1. Al-doped m-HfO2 (P21/c), 6.25 cat% Al, with 1.56% compensating O vacancies, stress-free, Hf30Al2O63 SQS supercell, one configuration: r2SCAN+rVV10 effective coordination number of Al 5.2, mean bond length of Al 1.924 Å, effective coordination number of Hf 6.6, mean bond length of Hf 2.118 Å, effective coordination number of O 3.3, mean bond length of O 2.106 Å
2. amorphous In-Ga-Zn-O (In:Ga:Zn = 1:3:2), Ga atom (bonded to 4 O; 3.93 Å from the defect) at interstitial H (charge -1; as H on metal; nearest metals In at 1.8 Å, Zn at 2.2 Å, Zn at 2.9 Å, Zn at 2.9 Å and Ga at 3.1 Å): DFT-r2SCAN (remark: not checked against measurements; a learned potential made the glass; usually not the lowest form at this charge; includes a lasting rearrangement of the glass; without the cell's charged background, about 0.2 eV higher per unit of positive charge; with the core hole its sign may differ) initial-state Ga 1s binding-energy shift (relative to its element's mean in the defect-free film) 0.30 eV, initial-state Ga 1s binding-energy shift (relative to the same atom without the defect) -0.03 eV
3. amorphous InGaZnO4 of low density (5.53 g/cm³), In atom (bonded to 5 O; to 6 O without the defect; 2.42 Å from the defect) at an O vacancy (charge 0; the missing O was bonded to 1 In, 2 Ga and 1 Zn; nearest metals Zn at 1.5 Å, Ga at 1.7 Å, Ga at 2.3 Å, In at 2.4 Å and Ga at 3.7 Å): DFT-r2SCAN (remark: not checked against measurements; a learned potential made the glass; with the core hole its sign may differ) initial-state In 1s binding-energy shift (relative to its element's mean in the defect-free film) 0.33 eV, initial-state In 1s binding-energy shift (relative to the same atom without the defect) 0.24 eV
4. hafnon (hafnium silicate), V_{Hf} defect, charge +1, spin 1/2, about C1 symmetry, nucleus: Hf with 8 O at 2.09 to 2.28 Å, 4.56 Å from the atom with the most spin: PBEsol on HSE06 geometries (remark: the state is in doubt; the isotropic part lacks core polarization) isotropic ¹⁷⁷Hf hyperfine coupling a -1.54 MHz, axial ¹⁷⁷Hf hyperfine coupling b (A∥ = a + 2b) 0.06 MHz
5. SiCl3OCH3 adsorbed on Si-terminated TaSi2(10-12): rev-vdW-DF2 (remark: this method missed its lab check on binding energies) harmonic free energy of adsorption at 10 Pa (200 °C) 0.78 eV, harmonic free energy of adsorption at 10 Pa (300 °C) 1.03 eV, harmonic free energy of adsorption at 10 Pa (400 °C) 1.29 eV
6. reactant complex for gas-phase oxidative addition of NH3 to Co(CO)3 to give CoH(NH2)(CO)3, S = 1/2: ωB97M-V//ωB97X-D3(BJ) (remark: not checked against measurements) enthalpy at 298 K relative to the separated reactants -61.9 kJ/mol
7. CO2 adsorbed on Si-terminated tetragonal MoSi2(112): detailed balance with unit sticking on optB88-vdW//rev-vdW-DF2 (remark: the same calculation in rev-vdW-DF2 missed its lab check on binding energies) log10 of the desorption rate constant in s⁻¹ (200 °C) 8.0, log10 of the desorption rate constant in s⁻¹ (300 °C) 9.5, log10 of the desorption rate constant in s⁻¹ (400 °C) 10.6
8. amorphous HfO2 surface bearing 6.7 OH groups per nm², reaction OH* + BuNH2 → C4H10N* + H2O (BuNH2 = butylamine), 1.19 nm² surface unit cell, gas-phase pressure of 10 Pa: transition-state theory on HSE06-D3(BJ)//r2SCAN+rVV10 (remark: r2SCAN+rVV10 missed its lab check on sticking probabilities; one patch of a glass that a learned potential made) Arrhenius activation energy of the reaction from the adsorbed state (250 °C) 1.16 eV, log10 of the rate constant of the reaction from the adsorbed state in s⁻¹ (250 °C) 1.6, log10 of the reverse rate constant in s⁻¹ (250 °C) 11.2, log10 of the reaction probability per collision (250 °C) -4.8
9. single In atom adsorbed on Mo(110), not reacted with the substrate: DFT-PBEsol (remark: the same calculation in r2SCAN+rVV10 missed its lab check) binding energy against the free atom (positive if bound) 3.35 eV
10. reaction Ru(Me-amd)2* → Ru(Me-amd)* + Me-amd* on Ru(10-11), Me-amd: N,N'-dimethylacetamidinate: harmonic transition-state theory on rev-vdW-DF2 (remark: this method missed its lab check on barriers; a much lower path may exist; DFT didn't follow the whole path) log10 of the forward rate constant in s⁻¹ (200 °C) -2.7, log10 of the forward rate constant in s⁻¹ (300 °C) 0.4, log10 of the forward rate constant in s⁻¹ (400 °C) 2.6, log10 of the backward rate constant in s⁻¹ (300 °C, per site at unit coverages) -0.6
11. the gas-phase dissociative electron attachment e⁻ + MoBr2(CO)2 → MoBr2(CO)⁻ + CO: ωB97M-V//ωB97X-D3(BJ) (remark: not checked against measurements) thermochemical threshold energy at 0 K -0.93 eV
12. zinc blende SiGe, Co_{i} defect, ordered alloy, ground-state structure in each charge state: DFT-r2SCAN (remark: the spin is unsure; not checked against measurements) relaxation volume (charge 0) 4.3 Å³, slope of the formation energy with tensile biaxial strain in the (001) plane (charge 0) -29 meV/%, slope of the formation energy with tensile strain under uniaxial stress along [110] (charge 0) -14 meV/%
13. wurtzite ZnO co-doped with Li (8.33% of cation sites) and Al (8.33% of cation sites), stress-free, Zn40Li4Al4O48 SQS supercell, one configuration: DFT-HSE06 (remark: not checked against measurements) static permittivity perpendicular to c (at fixed strain) 8.25, static permittivity along c (at fixed strain) 9.62
14. amorphous Al2O3 bearing 7.2 OH groups per square nanometer, surface O atom (bonded to 3 Al; 3.0 Å below the adsorbate-free surface's top heavy atom) beside reacted SiMeCl3 (split into CH3Cl2Si (on O) and Cl (with no bond to the surface)), adsorbed at a surface density of 0.90 × 10¹⁴ per cm²: HSE06 ΔSCF on r2SCAN+rVV10 geometries (remark: its lab check passed, but had no case like this; one small patch, and a learned potential made the glass; the surface is metastable, as it has a lower form; other products may be lower) core-level O 1s binding energy (from the vacuum level of the adsorbate-free surface, calibrated to one measured line) 535.68 eV, core-level O 1s binding-energy shift (relative to the substrate's own line) -0.31 eV
15. the gas-phase dissociative ionization e⁻ + GaMe2(acac) → GaMe(acac) + CH3⁺ + 2 e⁻, acac: acetylacetonato: r2SCAN-D4//ωB97X-D3(BJ) (remark: not checked against measurements) thermochemical threshold energy at 0 K 13.26 eV
16. wurtzite GaN with Mg on 12.5% of the cation sites and Ge on 12.5% of the cation sites, stress-free, one quasi-random Ga36Mg6Ge6N48 cell, single domain: DFT-HSE06 (remark: not checked against measurements) piezoelectric constant e33 0.83 C/m², piezoelectric constant e31 -0.42 C/m², piezoelectric constant e15 -0.29 C/m², piezoelectric constant e31,f of a clamped film -0.64 C/m²
17. amorphous In-Ga-Zn-O (In:Ga:Zn = 1:1:4), O atom (bonded to 4 Zn; 3.11 Å from the defect) at an O vacancy (charge 0; the missing O was bonded to 1 Ga and 3 Zn; nearest metals Zn at 1.5 Å, Ga at 1.6 Å, Zn at 2.2 Å, Zn at 2.6 Å and Zn at 2.8 Å): HSE06 on r2SCAN geometries (remark: such values missed their lab check; a learned potential made the glass; includes a lasting rearrangement of the glass) quadrupole coupling C_Q of ¹⁷O 2.88 MHz
18. amorphous InZnO_x (In/Zn = 1/3), Zn atom (with a share of the trapped electrons; neighbours O at 1.90, 1.94 and 1.99 Å; nearest metal In at 2.66 Å; 2.36 Å from the defect) at interstitial H (charge -1; as a hydroxyl; nearest metals Zn at 2.4 Å, Zn at 2.4 Å, In at 2.5 Å, In at 2.6 Å and Zn at 3.4 Å): LAK ΔSCF on r2SCAN geometries (remark: not checked against measurements; a learned potential made the glass; it may ionize in a larger cell; metals trap two of the electrons, and in HSE06 such forms are almost never as stable as charge +1; without the cell's charged background, about 0.2 eV higher per unit of positive charge) core-level Zn 2p binding-energy shift (relative to its element's mean in the defect-free film) -0.54 eV
19. amorphous In-Ga-Zn-O (In:Ga:Zn = 5:1:3), In atom (bonded to 6 O; 2.60 Å from the defect) at interstitial H (charge +1; as a hydroxyl; nearest metals In at 2.3 Å, In at 2.5 Å, In at 2.6 Å, Ga at 2.6 Å and In at 3.2 Å): HSE06 on r2SCAN geometries (remark: such values missed their lab check, which had only other elements; a learned potential made the glass; the sign means little, as η is near 1) quadrupole coupling C_Q of ¹¹⁵In 112 MHz
20. pseudomorphic Pd/TiN(111) with 1.0 ML of O substituting for the next N layer, 1 ML film: r2SCAN+rVV10 (remark: an idealized termination) work function 4.87 eV, shortest distance from the first layer to substrate O 2.12 Å, Bader charge per atom of the first layer 0.15 e, magnitude of the top layer's Hirshfeld spin moment per atom 0.58 μB, top layer's d-band centre relative to the Fermi level -1.66 eV
21. the reaction Ti(NH2)Br4* → TiBr4* + NH2* on N/Ti-terminated TiN(100): optB88-vdW//rev-vdW-DF2 (remark: the same calculation in rev-vdW-DF2 missed its lab check) activation barrier from the adsorbed reactant 1.09 eV
22. wurtzite gallium nitride, Pd_{i} defect: G0W0 from r2SCAN + r2SCAN relaxation energies (remark: a lower state may be missing; less sure for a partly filled d or f shell; the host's gap may be too narrow; not converged with the cell's size; not checked against measurements) transition level above valence band (+1/0) 1.24 eV
23. SiMe4 adsorbed on fluorinated monoclinic ZrO2(-111), with 18.0 F per nm², coverage 0.75 per nm², intact: r2SCAN+rVV10 (remark: not checked against measurements; the surface is metastable, as it has a lower form) adsorption energy (negative if bound) -0.43 eV
24. monoclinic gallium oxide, Na_{Ga} defect, minimum-energy configuration at every charge state: DFT-r2SCAN (remark: not checked against measurements) lowest principal value of the elastic dipole (positive if it expands the crystal) (charge 0) 3.2 eV, middle principal value of the elastic dipole (positive if it expands the crystal) (charge 0) 11.7 eV, highest principal value of the elastic dipole (positive if it expands the crystal) (charge 0) 15.3 eV
25. nickel disilicide, A-type step on the (111) surface, fluorite structure, unreconstructed, Si-Ni-Si trilayer-terminated terraces, single-layer step, vicinal (113) surface, terrace width 5.5 Å, most stable edge termination in PBEsol at mid-range chemical potentials, lowest-coordinated atom 5-fold Si, stoichiometric: DFT-PBEsol (remark: the same calculation in r2SCAN+rVV10 missed its lab check) step formation energy per period 664 meV, step formation energy per length 174.1 meV/Å
26. Cd(OH)(H2O)5⁺ (aq), octahedral coordination, spin singlet: ωB97M-V/SMD//B3LYP-D4 with 12 explicit outer waters mean total intrinsic atomic orbital charge on the outer waters 0.22 e
27. the gas-phase dissociative ionization e⁻ + SiCl3(Me-amd) → SiCl2(Me-amd)⁺ + Cl + 2 e⁻, Me-amd: N,N'-dimethylacetamidinato: r2SCAN-D4//ωB97X-D3(BJ) (remark: not checked against measurements) thermochemical threshold energy at 0 K 9.47 eV
28. amorphous In-Ga-Zn-O (In:Ga:Zn = 3:1:2), O atom (bonded to 1 In, 1 Ga and 1 Zn; 2.75 Å from the defect) at an O vacancy holding one H (charge +1; as H on metal; the missing O was bonded to 2 In and 1 Ga; nearest metals Ga at 1.8 Å, In at 2.2 Å, In at 2.4 Å, Ga at 3.4 Å and Zn at 3.5 Å): DFT-r2SCAN (remark: such values missed their lab check; a learned potential made the glass) quadrupole coupling C_Q of ¹⁷O 5.15 MHz, field-gradient asymmetry η 0.17
29. gaseous Rh(O)H⁻, doublet, anion of: hydridooxorhodium: PBE0-D3(BJ)//ωB97X-D3(BJ) (remark: a ground state's spin is unsure) electronic energy of the quartet relative to the doublet 0.13 eV
30. amorphous In-Ga-Zn-O (In:Ga:Zn = 5:1:6), O atom (bonded to 4 Zn; 2.89 Å from the defect) at interstitial H (charge -1; as H on metal; nearest metals Zn at 1.7 Å, In at 2.0 Å, In at 2.8 Å, In at 3.0 Å and Zn at 3.1 Å): LAK on r2SCAN geometries (remark: such values missed their lab check; a learned potential made the glass; usually not the lowest form at this charge; the sign means little, as η is near 1) quadrupole coupling C_Q of ¹⁷O 0.63 MHz
31. gaseous Rh(acac)⁻, doublet, anion of: (acetylacetonato)rhodium: B2GP-PLYP-D3(BJ)//ωB97X-D3(BJ) (remark: a ground state's spin is unsure) electronic energy of the quartet relative to the doublet -0.12 eV
32. Al2Nb3N (P4132, cubic), r2SCAN-optimized geometry: DFT-r2SCAN mean Fermi velocity 2.66 ×10⁵ m/s